{"compound": "indium gallium zinc oxide", "space_group": "P2/m", "system": "Si–O defect pair (Si_Ga–Oᵢ), Ga and Zn ordered in rows, charge +1, on the O site with 1 Ga at 1.94 Å and 3 In at 2.21 to 2.23 Å, atom: O with 1 O at 1.44 Å, 1 Si at 1.76 Å and 1 In at 2.26 Å, part of the defect", "method": "PBEsol ΔSCF on r2SCAN geometries", "remark": "such values missed their lab check", "ΔE_B(O 1s) relative to the perfect-crystal O site average [eV]": 2.42}